Simulation summary

| Compound | System | Method | Remark | Formation energy of the Ir self-interstitial atom (SIA) [eV] |
|---|---|---|---|---|
| Ir self-diffusion along the coherent interface of Ir(111) with Ru(0001) | matched at 1:1 surface cells, rotated by 0°, Ru strained by 0.5% and 0.5% | RPBE | the same calculation in r2SCAN missed its lab check; an idealized interface; metastable, as the host can rebuild around the defect | 8.03 |